* Pm-3n W(111) on P-3m1 BaMg2Sb2(0001): r2SCAN+rVV10 closest atomic contact across the interface 2.70 Å, interface dipole barrier 1.37 eV
* La2 O9 Si1 Ti2 (C2/m): r²SCAN ΔH_f -3.52 eV per atom
* film of ilmenite-type CaSnO3(0001) on hexagonal MoTe2(0001): r2SCAN+rVV10 work per unit area to separate the interface into two free surfaces 0.341 J/m², closest atomic contact across the interface 3.21 Å, interface dipole barrier -0.578 eV
* film of rhombohedral MoS2(0001) on InAs(110), coincidence cell 2: r2SCAN+rVV10 work per unit area to separate the interface into two free surfaces 0.248 J/m², closest atomic contact across the interface 3.17 Å, interface dipole barrier 0.131 eV
* Pnma Ni2Si(101) on Pmmm KAuO2(011): r2SCAN+rVV10 closest atomic contact across the interface 1.62 Å, interface dipole barrier 0.434 eV
* P4/mmm TiAl(001) on P4/nmm Bi2OS2(001): r2SCAN+rVV10 with HSE06 band edges (remark: this method failed a lab check: a barrier's change between two metals on one substrate) barrier height Φ_Bp 1.77 eV
* a-Sc0.6Al0.4O1.5/4H-SiC interface: r²SCAN (remark: a learned potential made the glass) gate dielectric density 3.34 g/cm³, high-frequency dielectric constant of the insulator 3.52
* P4/mbm Mo3B2(100) on Fm-3m TiC(100): r2SCAN+rVV10 work per unit area to separate the interface into two free surfaces 4.48 J/m², closest atomic contact across the interface 2.12 Å, ΔΦ (Mo3B2 relative to TiC) -0.0453 eV
* a-HfO2–CrSc interface: r²SCAN (remark: a learned potential made the glass; this method failed a lab check: effective work function on HfO₂) EWF 3.30 eV
* Rb2HgO2(001) deposited on CsS(101), coincidence cell 2: r2SCAN+rVV10 with HSE06 band edges valence band lineup (Rb2HgO2 measured from CsS) -0.501 eV, conduction band lineup (Rb2HgO2 measured from CsS) 0.189 eV
* Ba2CaWO6(001) deposited on Sr2Nb2O7(010): r2SCAN+rVV10 with HSE06 band edges valence band lineup (Ba2CaWO6 measured from Sr2Nb2O7) 1.18 eV, conduction band lineup (Ba2CaWO6 measured from Sr2Nb2O7) 1.37 eV
* LaScO3(100) deposited on AlAs(110): r2SCAN+rVV10 with HSE06 band edges valence band lineup (LaScO3 measured from AlAs) -2.99 eV, conduction band lineup (LaScO3 measured from AlAs) 0.870 eV
* SrHfO3(001) deposited on AlInP2(100) [zincblende (110)]: r2SCAN+rVV10 with HSE06 band edges valence band lineup (SrHfO3 measured from AlInP2) -3.14 eV, conduction band lineup (SrHfO3 measured from AlInP2) 0.417 eV
* film of ZnTe(110) on NiO(100), coincidence cell 2: r2SCAN+rVV10 work per unit area to separate the interface into two free surfaces 0.386 J/m², closest atomic contact across the interface 3.15 Å, interface dipole barrier -0.279 eV
* film of ZrS(001) on SrO(100): r2SCAN+rVV10 (remark: this method failed a lab check: work of separation) work per unit area to separate the interface into two free surfaces 0.806 J/m²
* NaBr(100) deposited on AlSb(110): r2SCAN+rVV10 with HSE06 band edges valence band lineup (NaBr measured from AlSb) -3.14 eV, conduction band lineup (NaBr measured from AlSb) 0.642 eV
* film of TaN(10-11) [P-6m2] on ZnSiAs2(110), coincidence cell 2: r2SCAN+rVV10 (remark: this method failed a lab check: work of separation) work per unit area to separate the interface into two free surfaces 2.97 J/m²
* Fd-3m Ca2Nb2O7(110) on R-3c LaAlO3(11-20): r2SCAN+rVV10 with HSE06 band edges valence band lineup (Ca2Nb2O7 measured from LaAlO3) 0.884 eV, conduction band lineup (Ca2Nb2O7 measured from LaAlO3) -1.43 eV
* Te(10-10) deposited on ZnTe(110): r2SCAN+rVV10 with HSE06 band edges valence band lineup (Te measured from ZnTe) 0.149 eV, conduction band lineup (Te measured from ZnTe) -1.47 eV
* Ima2 Ca2Al2O5(010) on Fm-3m BaTe(100): r2SCAN+rVV10 work per unit area to separate the interface into two free surfaces 0.919 J/m², closest atomic contact across the interface 2.48 Å, interface dipole barrier 0.478 eV
* Pd(001) on HfO2(111) (baddeleyite structure): r2SCAN+rVV10 interfacial distance 1.58 Å
* P63/mmc BaAgSb(10-10) on R-3m RbTmS2(0001), fit 2: r2SCAN+rVV10 work per unit area to separate the interface into two free surfaces 0.149 J/m², closest atomic contact across the interface 3.29 Å, interface dipole barrier 1.40 eV
* R-3m PtCoO2(11-20) on Fm-3m LaSb(100): r2SCAN+rVV10 work per unit area to separate the interface into two free surfaces 2.20 J/m², closest atomic contact across the interface 2.25 Å, ΔΦ (PtCoO2 relative to LaSb) 0.928 eV
* Ba1 Nb2 O6 Ta2 (P4/mmm): r²SCAN net magnetization 0.00 μ_B/atom